At the transition-state theory with Eckart tunneling on ωB97M-V//ωB97X-D3(BJ) level, the gas-phase reaction WF6 + HOSiH2OSiH2OH → W(OSiH2OSiH2OH)F5 + HF (path: proton relay through the neighboring OH; second reactant: a molecular model of a pair of neighbouring silanols; surface modeled: silica) (remark: not checked against measurements; the direct proton transfer may be lower) shows a common logarithm of the high-pressure limiting rate coefficient in cm³ molecule⁻¹ s⁻¹ at 100 °C of -24.1, a common logarithm of the high-pressure limiting rate coefficient in cm³ molecule⁻¹ s⁻¹ at 200 °C of -22.6, a common logarithm of the high-pressure limiting rate coefficient in cm³ molecule⁻¹ s⁻¹ at 300 °C of -21.6 and a common logarithm of the high-pressure limiting rate coefficient in cm³ molecule⁻¹ s⁻¹ at 400 °C of -20.9. At the PBE0-D3(BJ)/SMD//B3LYP-D4 level, the reaction of HF2⁻ with GeH(GeH3)2-H (a germanium cluster model) in water that breaks the Ge–H bond (reactants plus 3 explicit H2O, etchant conc. 1 M, direct non-adduct route) (remark: this method missed its lab check; ωB97M-V's barriers for Ge and SiGe are far above those from measured etch rates) shows a Gibbs free energy barrier at 25 °C (largest rise from the reactants or any preceding minimum) of 135.0 kJ mol⁻¹ and a log10(k_Eyring/s⁻¹) per bond at 25 °C with 1 mol/L etchant of -10.9. According to LAK on r2SCAN geometries, an O atom (bonded to 1 In and 2 Ga; 2.09 Å from the defect) at an O vacancy (charge +2; the missing O was bonded to 2 In and 1 Zn; nearest metals In at 2.2 Å, In at 2.5 Å, Zn at 2.7 Å, Ga at 3.4 Å and Ga at 3.5 Å) in non-crystalline In–Ga–Zn oxide with [In]:[Ga]:[Zn] = 1:3:2 (remark: such values missed their lab check; a learned potential made the glass; includes a lasting rearrangement of the glass) has a NQCC C_Q for ¹⁷O of 4.44 MHz. According to transition-state theory on HSE06-D3(BJ)//r2SCAN+rVV10 (no better than guessing on published processes), the initial uptake of HfCl4 after the inhibitor butanethiol (100 Pa; a layer with a one-molecule gap in each cell wherever it stays) on natively oxidized Cu (modeled by Cu2O(100), 5.6 μ-OH/nm²) vs amorphous SiO2 (4.1 OH/nm²) (under 10 Pa of precursor) (remark: r2SCAN+rVV10 missed its lab check on sticking probabilities; first steps on ideal surfaces, not a film's selectivity; one patch of a glass that a learned potential made; the slab has a lower form; this approach missed its lab check on selectivity) has a log₁₀ of the uptake selectivity ratio, oxidized Cu over SiO2, at 150 °C of -8.7, a log₁₀ of the uptake selectivity ratio, oxidized Cu over SiO2, at 250 °C of -7.9 and a log₁₀ of the uptake selectivity ratio, oxidized Cu over SiO2, at 350 °C of -7.3. According to ωB97M-V//ωB97X-D3(BJ), the gas-phase dissociative ionization e⁻ + CuHF → CuH⁺ + F + 2 e⁻ (remark: not checked against measurements) has a thermodynamic threshold (T = 0 K) of 12.72 eV. According to r2SCAN, an In atom (with a share of the trapped electrons; neighbours O at 2.10, 2.13 and 2.27 Å; nearest metal In at 2.98 Å; 2.0 Å from the defect) at an O vacancy holding one H (charge -1; as H on metal; the missing O was bonded to 4 In; nearest metals In at 1.9 Å, In at 2.0 Å, In at 2.3 Å, In at 2.3 Å and Ga at 3.5 Å) in non-crystalline In–Ga–Zn oxide with [In]:[Ga]:[Zn] = 3:1:2 (remark: a learned potential made the glass; metals trap two of the electrons, and in HSE06 such forms are almost never as stable as charge +1) has a sphere-projected s population difference for the same atom (defective minus defect-free) of 0.18. According to transition-state theory on optB88-vdW//r2SCAN+rVV10, the reaction Ru(tmm)(CO)3 → Ru(tmm)(CO)2* + CO (Ru(tmm)(CO)3 = tricarbonyl(trimethylenemethane)ruthenium) at a full inhibitor layer of acetic acid (bound by AcOH + OH* → C2H3O2* + H2O; 4.1 per nm²), less one molecule per cell, on amorphous MoO3 with an OH density of 4.1 nm⁻², as a model of native Mo oxide (10 Pa gas pressure, 1.46 nm² cell) (remark: not checked against measurements; a structure isn't fully relaxed; from a constrained structure, not a true saddle; one patch of a glass that a learned potential made; the reference layer relaxed to a lower form; with estimated vibrations) has a log10 of the rate constant from the adsorbed state in s⁻¹ at 250 °C of -2.5. According to ωB97M-V//ωB97X-D3(BJ), gaseous HCOOMe (name: methyl formate) has a vertical IE of 11.03 eV and a first adiabatic ionization energy of 10.65 eV. According to ωB97M-V//ωB97X-D3(BJ), the gas-phase reaction Ru(C2H5)Cp(CO)2 + B(OH)(OSiH3)2 → Ru(OB(OSiH3)2)Cp(CO)2 + C2H6 (second reactant: a molecular model of boron's hydroxyl; surface modeled: silica) (remark: not checked against measurements) has a singlet TS enthalpy at 298 K with respect to the isolated reactants (step 1 of 2) of 133.3 kJ mol⁻¹. According to RPBE on r2SCAN+rVV10 geometries, single Ta atom on freestanding pristine hexagonal bilayer SiO2 (remark: not checked against measurements; a lower path may be missing; a trap on the path costs more to leave; assumes that the spin changes freely) has a permeation barrier across the sheet, referenced to the landing site of 1.28 eV. At the B2GP-PLYP-D3(BJ)//ωB97X-D3(BJ) level, the gas-phase dissociative ionization e⁻ + WCl2 → WCl⁺ + Cl + 2 e⁻ (remark: not checked against measurements; a ground state's spin is unsure) shows a thermodynamic threshold (T = 0 K) of 12.43 eV. At the ωB97M-V//r2SCAN+rVV10 level, the reaction Hf(acnac)2* + 2 F* → Hf vacancy + HfF2(acnac)2(g) (acnac = 4-iminopent-2-en-2-olate) at a top Hf atom (originally bonded to already come out onto the surface, 6.3 Å from its site, and has 6 F) on fluorinated m-HfO2(-111), F areal density 18.3 × 10¹⁴ cm⁻² (on a reconstructed surface, cell area 1.31 nm²) (remark: not checked against measurements; the surface has many rebuilt forms, and lower ones may exist; the surface is metastable, as it has a lower form) shows an etch product desorption energy of 4.39 eV. At the DLPNO-CCSD(T)/CBS//B3LYP-D4 plus ωB97M-V/SMD solvation level, the formation of P(O)(OH)2(OGeH(GeH3)2) and H2 from H3PO4 and GeH2(GeH3)2 in water (un-ionized molecules at 1 M in pure water, without explicit solvation) (remark: checked against only a few measurements) shows a G(products) − G(reactants) at 25 °C of -4.7 kJ mol⁻¹. At the binary-encounter-Bethe (BEB) theory on Hartree-Fock orbitals with an ωB97M-V threshold level, gaseous InMe2(nBu) (name: butyldimethylindium) (remark: not checked against measurements) shows a maximum total electron ionization cross section σ_max of 21.0 Å² and an electron kinetic energy at the ionisation cross-section peak (E_peak) of 74 eV. At the ωB97M-V/C-PCM//B3LYP-D4 with no outer waters level, the aqueous equilibrium [La(H2O)9]³⁺ + C2H4NO2⁻ ⇌ [La(C2H4NO2)(H2O)8]²⁺ + H2O (ligand, in any protonation state: glycinate) (remark: the same calculation in ωB97M-V/SMD missed its lab check) shows a log10 of the stability constant at 25 °C of 12.6. According to scalar-relativistic r2SCAN, an isolated pair of neutral Ti and Sb atoms (lowest electronic state found, positive if the Sb end is positive) has a dipole moment at R = 0.25 Å of 0.17 D, a dipole moment at R = 0.3 Å of 2.12 D, a dipole moment at R = 0.35 Å of 1.28 D, a dipole moment at R = 0.4 Å of 1.04 D, a dipole moment at R = 0.45 Å of -1.63 D and a dipole moment at R = 0.5 Å of -5.14 D. At the optB88-vdW//r2SCAN+rVV10 level, (cyclopentadienyl)tris(dimethylamido)hafnium adsorbed on a full inhibitor layer of 1,2,4-triazole (bound by triazole → C2H3N3*; 2.7 per nm²) on bare W(110) (1.48 nm² cell) (remark: not checked against measurements) shows a molecular adsorption energy, E(surface + molecule) − E(surface) − E(molecule) of -1.37 eV. According to transition-state theory on RPBE with r2SCAN+rVV10's prefactor, Cu/Ir(2 ML)/Ru(0001) (single adatom, pseudomorphic film) (remark: not checked against measurements; the added element's arrangement is assumed; only a scale, as the barrier is under 3 kT) has a rate constant k_hop(250 °C) per path, easiest direction of 1.2e+11 s⁻¹ and a rate constant k_hop(400 °C) per path, easiest direction of 2.3e+11 s⁻¹. At the TASK level, S-decorated O vacancy near the interface of amorphous Al2O3 on amorphous InGaZnO4 (d_int = 5.1 Å (in a-Al2O3, from interface #1)) (remark: one site in one model; one charge is only metastable; the same calculation in HSE06 missed its lab check) shows a thermodynamic charge-state transition energy (+3/+2) measured from the valence band top of amorphous InGaZnO4 of -0.54 eV. At the r2SCAN level, a Ga atom (bonded to 4 O; 3.44 Å from the defect) at an O vacancy holding two H (charge 0; as two H on metals; the missing O was bonded to 3 In and 1 Ga; nearest metals In at 2.2 Å, In at 2.2 Å, In at 2.2 Å, Ga at 2.3 Å and In at 3.1 Å) in amorphous In-Ga-Zn oxide (In:Ga:Zn = 4:1:1) (remark: not checked against measurements; a learned potential made the glass; with the core hole its sign may differ) shows an initial-state ΔBE(Ga 1s) vs. the Ga mean in the defect-free film of -0.02 eV and an initial-state Ga 1s core-level shift (CLS) from the same atom's binding energy in the pristine structure of 0.09 eV. At the r2SCAN with spin–orbit coupling + Boltzmann transport with a constant relaxation time level, Mn5Si3-type Y5Si3 (structure optimized with r2SCAN) (remark: the same calculation in r2SCAN missed its lab check on Hall coefficients for a constant mean free path) shows an initial slope dρ_H/dB of the ordinary Hall resistivity for B ∥ a at 295 K (negative if electron-like) of -20.0 ×10⁻¹⁰ m³/C, a low-field ordinary Hall coeff. (295 K, B ∥ c, n-type negative) of -33.5 ×10⁻¹⁰ m³/C and an ordinary Hall coefficient R0 in the weak-field limit at 295 K, averaged over directions (negative for electron-like carriers) of -24.5 ×10⁻¹⁰ m³/C. According to HSE06-D3(BJ)//r2SCAN+rVV10 with a CCSD(T) cluster correction, the etch step (*O)3Si(SH) + HCl(g) → (*O)3SiCl + H2S(g) (HCl replacing SH) on (101) surface of α-cristobalite SiO2 with a single-silanol density of 4.9 nm⁻² (1.63 nm² surface cell) (remark: r2SCAN+rVV10 missed its lab check on barriers; a higher saddle may lie on the way; a lower path may exist; the saddle covers only a later part of the step; the saddle covers only part of the step) has a backward barrier from the surface-bound products of 1.77 eV. According to r2SCAN+rVV10, atomic F on the bare (001) surface of monoclinic WO3 (adsorbate loading of 0.92 per nm²) (remark: a self-trapped state could be lower; the gap nearly closes, so it's sensitive to the cell and method) has a minimum F-W distance between adsorbate F and surface W of 1.91 angstrom. According to r2SCAN+rVV10, the polar Pca2₁ phase of Hf0.5Zr0.5O2 with 6.25 cat.% Ce ((001) film, -1% biaxial strain, one Hf15Zr15Ce2O64 SQS, lowest-barrier unconstrained switching path found, 32 f.u.) has a volume per cation site (TS) of 33.63 Å^3 and a calculated band gap Eg (at the transition state) of 2.50 eV. At the HSE06-D3(BJ)//r2SCAN+rVV10 level, a neutral As atom on Si's site in biaxially strained H-covered Si(001)-(2×1), ε = +3.0% (2.51 nm² surface cell) (remark: r2SCAN+rVV10 missed its lab check; its electronic state is in doubt) shows an E_seg(9→6), negative = favourable of -0.02 eV and a segregation energy from the ninth atomic layer to the top atomic layer, with that site's H gone to the gas as ½ H2 (negative if favourable) of -0.58 eV. At the HSE06 level, interstitial hydrogen near the interfaces of SiO2 with the two polar faces of GaN (depth 4.8 Å in GaN from interface 2 (N-polar (000-1) GaN/SiO2), q = +1: bonded to 1 N, q = -1: bonded to 3 Ga) (remark: one site in one model; this method missed its lab check; includes rebonding) shows a ΔQ (+1/-1) of 8.6 amu^½ Å. According to DD-r2SCAN, Nb on a lattice site (Nb(Ge)) in Ge (spin-polarized, total moment 1 μB at charge state 0 and 2 μB at charge state -1) (remark: such barriers missed their lab check, and real ones can be far lower) has a classical hole capture barrier at charge -1 from the configuration coordinate diagram of 0.02 eV and a Marcus activation energy for hole capture by the defect in charge state -1 of 0.02 eV. At the LAK + Boltzmann transport with a constant mean free path level, In1 Se2 Ta1 [#187] (structure optimized with r2SCAN) (remark: the same calculation in r2SCAN missed its lab check; the lattice has imaginary phonons at 295 K in one or more functionals) shows an effective carrier density derived from the magnitude of the averaged Hall coefficient at 295 K of 1.16 ×10²² cm⁻³ and a μ_Hall/ℓ (T = 295 K, MFP ℓ in nm) of 2.45 cm²/(V s). At the ωB97M-V/SMD//B3LYP-D4 with 12 explicit outer waters level, the aqueous speciation reaction [Ti(OH)4(H2O)2] + HF = [TiF(OH)3(H2O)2] + H2O (remark: not checked against measurements, and ωB97M-V/SMD's mean absolute error on binding constants is 1.8 log units) shows a logarithm of the equilibrium constant (log_10 K) at 25 °C of 7.6 and a standard Gibbs energy of reaction (ΔrG°) at 25 °C of -43.3 kJ mol⁻¹. At the r2SCAN ΔSCF on r2SCAN+rVV10 geometries level, a C atom (in C3H9Si; bonded to 3 H and Si; one of 3 alike) of the adsorbed product of the step O-H* + SiMe3(NMe2) → O-SiMe3* + HNMe2 on non-crystalline Al2O3 carrying 7.2 OH per nm² of surface (coverage = 0.90/nm2) (remark: not checked against measurements; one small patch, and a learned potential made the glass; the surface is metastable, as it has a lower form; the product may have lower forms) shows a C 1s BE shift referenced to C attached to 3 H and one Si in TMSDMA vapor of -1.05 eV, an initial-state contribution to ΔEB(C 1s), referenced to the C site with one Si and 3 H neighbors in (CH3)3SiN(CH3)2(g) of -0.27 eV and a C 1s binding energy shift due to final-state screening (reference: carbon attached to 3 H and one Si in an isolated SiMe3(NMe2) molecule) of -0.78 eV. At the r2SCAN + T-matrix and Boltzmann transport level, a Mn dopant on a Ga site (Mn(Ga)) in As1 Ga1 (defect charge -1, spin moment 5 μB, concentration 1·10²⁰ cm⁻³, neglecting scattering by free electrons and holes) (remark: this method missed its lab check on dopants that give free carriers; the defect's scattering is probably a little low; leaves out scattering by the defect's spin or reorientation) shows an average defect scattering rate of 0.5 THz phonons from the force-constant difference alone of 0.022 ns⁻¹, an average defect scattering rate of 1 THz phonons from the force-constant difference alone of 0.46 ns⁻¹, an average defect scattering rate of 1.5 THz phonons from the force-constant difference alone of 5.0 ns⁻¹, an average defect scattering rate of 2 THz phonons from the force-constant difference alone of 42 ns⁻¹, an average defect scattering rate of 3 THz phonons from the force-constant difference alone of 30 ns⁻¹ and an average defect scattering rate of 4 THz phonons from the force-constant difference alone of 2.3 ns⁻¹. According to r2SCAN, Al1 Ir1 [#221] (remark: not checked against measurements) has a bulk ballistic conductance per unit area along [010] at 300 K of 0.322 ×10¹⁵ S/m².